First-principles data

* Sn2PtS5Se in P3m1, No. 156: PET-MAD-S 1.6 (machine-learned potential) (remark: doubtful: it includes the strain energy of another functional's geometry) ΔHf -0.47 eV per atom